Computed values

[r²SCAN] NaAlSiO4 (P213, cubic): rate of change of the band gap with pressure = 58.0 meV/GPa, calculated V(dE_g/dV) = -4.56 eV, calculated dE_g^dir/d ln V = -4.82 eV, bulk modulus under hydrostatic loading = 78.7 GPa [measured: NaAlSiO4 (calcium ferrite type, Pnma): bulk modulus = 185 GPa (third-order Birch-Murnaghan fit, K0 and K0' both refined, X-ray diffraction)]